Computed values

* interstitial oxygen in amorphous indium gallium oxide (In:Ga = 1:2), averaged over sites: HSE06 (relaxed in HSE06) (remark: a learned potential made the glass; not checked against measurements, and a related check on crystals missed) (0/-1) acceptor level below the conduction band 0.89 eV, (-1/-2) double acceptor level below the conduction band 1.62 eV, (0/-2) transition level above the valence band 1.68 eV, (0/-1) acceptor level above the valence band 2.08 eV, (-1/-2) double acceptor level above the valence band 1.36 eV
* F occupying the oxygen site in amorphous 3:1:2 In-Ga-Zn oxide, at an O site originally bonded to Zn at 1.94 Å, Ga at 1.95 Å, Zn at 2.06 Å, In at 2.24 Å: HSE06 (relaxed in HSE06) (remark: a learned potential made the glass; not checked against measurements; one site in one model; may include the glass's own relaxation; includes a lasting rearrangement of the glass) (+1/-1) transition level below the conduction band -1.40 eV
* interstitial oxygen in amorphous indium zinc oxide (In:Zn = 1:5), at a site where it rests at charge 0 as a peroxide ion, with O bonded to In at 2.13 Å, In at 2.44 Å, and O bonded to Zn at 1.97 Å, Zn at 2.07 Å, In at 2.22 Å: HSE06 (relaxed in HSE06) (remark: a learned potential made the glass; not checked against measurements, and a related check on crystals missed; one site in one model) (0/-1) acceptor level below the conduction band 0.46 eV, (-1/-2) double acceptor level below the conduction band 1.53 eV, (0/-2) transition level above the valence band 1.23 eV, (0/-1) acceptor level above the valence band 1.76 eV, (-1/-2) double acceptor level above the valence band 0.69 eV
* an O vacancy in amorphous In-Ga-Zn oxide (In:Ga:Zn = 2:1:2), 161-atom sample no. 3: DD-PBE0 (remark: a learned potential made the glass; not checked against measurements) +2/0 transition level depth below the conduction band edge, from the global-minimum site of each charge state 0.14 eV
* O vacancy binding two H atoms in amorphous Ga-Zn-O (Ga:Zn = 1:2), averaged over sites: DD-PBE0 (remark: a learned potential made the glass; not checked against measurements) (+2/0) transition level below the conduction band 0.56 eV, energy separation EC − ET for the +2/0 transition, each charge state having made any downhill hop 0.60 eV
* O_i in amorphous InGaZnO4, at a site where it rests at charge 0 as a peroxide ion, with O bonded to Ga at 1.85 Å, In at 2.28 Å, In at 2.29 Å, and O bonded to Zn at 1.96 Å, In at 2.22 Å: HSE06 (relaxed in HSE06) (remark: a learned potential made the glass; not checked against measurements, and a related check on crystals missed; one site in one model) (0/-1) acceptor level below the conduction band 0.63 eV, (-1/-2) double acceptor level below the conduction band 1.43 eV, (0/-2) transition level above the valence band 1.49 eV, (0/-1) acceptor level above the valence band 1.89 eV, (-1/-2) double acceptor level above the valence band 1.10 eV
* vacant O site in amorphous In–Ga–Zn oxide (In:Ga:Zn = 5:1:3), 168-atom model no. 4: HSE06 (relaxed in HSE06) (remark: a learned potential made the glass; not checked against measurements; the RPA puts such levels lower in energy; corrected for the glass's own relaxation) +2/0 transition level depth below the conduction band edge, from the global-minimum site of each charge state -0.45 eV
* interstitial oxygen in amorphous indium zinc oxide (In:Zn = 1:1), at a site where it rests at charge 0 as a peroxide ion, with O bonded to Zn at 1.94 Å, In at 2.22 Å, Zn at 2.38 Å, and O bonded to Zn at 1.95 Å, In at 2.28 Å, Zn at 2.47 Å: HSE06 (relaxed in HSE06) (remark: a learned potential made the glass; not checked against measurements, and a related check on crystals missed; one site in one model) (0/-1) acceptor level below the conduction band 0.23 eV, (-1/-2) double acceptor level below the conduction band 0.86 eV, (0/-2) transition level above the valence band 1.50 eV, (0/-1) acceptor level above the valence band 1.82 eV, (-1/-2) double acceptor level above the valence band 1.18 eV
* Cl on O's site in amorphous In-Ga oxide (In:Ga = 2:1), mean over sites: HSE06 (relaxed in HSE06) (remark: a learned potential made the glass; not checked against measurements; some sites trap no further electrons; some of its traps are shallow in r2SCAN, and may ionise in a larger cell) (+1/-1) transition level below the conduction band -0.96 eV
* interstitial O in amorphous In-Ga-Zn oxide (In:Ga:Zn = 3:1:1), at a site where it rests at charge 0 as a peroxide ion, with O bonded to In at 2.26 Å, In at 2.29 Å, In at 2.31 Å, and O bonded to In at 2.27 Å, In at 2.28 Å: HSE06 (relaxed in HSE06) (remark: a learned potential made the glass; not checked against measurements, and a related check on crystals missed; the RPA puts such levels lower in energy; one site in one model) (0/-2) transition level below the conduction band 0.20 eV
* Cl on O's site in amorphous In-Ga-Zn oxide (In:Ga:Zn = 1:1:2), at an O site originally bonded to Zn at 1.94 Å, Zn at 2.00 Å, In at 2.12 Å, Ga at 2.14 Å: HSE06 (relaxed in HSE06) (remark: a learned potential made the glass; not checked against measurements; one site in one model; includes a lasting rearrangement of the glass) (+1/-1) transition level below the conduction band -0.59 eV
* N on O's site in amorphous In-Zn oxide (In:Zn = 2:1), at an O site originally bonded to In at 2.04 Å, In at 2.05 Å, In at 2.11 Å: DFT-HSE06 (remark: a learned potential made the glass; not checked against measurements, and a related check on crystals missed; the RPA puts such levels lower in energy; one site in one model; includes a lasting rearrangement of the glass) (+1/-1) transition level below the conduction band 0.57 eV